With DFT-r2SCAN, we obtain for a (11-20)-oriented Cu1 In1 Sc1 surface in P6_3/mmc (t_film = 9.0 Å) a work function φ of 4.34 eV.

With HSE03, we obtain for a (11-20)-oriented Ni2 Te1 Y2 surface in P-6m2 (t_film = 4.0 Å) a work function φ of 3.77 eV.

Calculations on a (100)-oriented Al3 Ru4 W1 surface in I4/mmm (t_film = 6.4 Å) with r2SCAN+SOC yield a work function φ of 4.88 eV.

With DFT-PBEsol, we obtain for a (10-10)-oriented H1 N1 Sr2 surface in R-3m (t_film = 6.5 Å) a work function φ of 1.89 eV.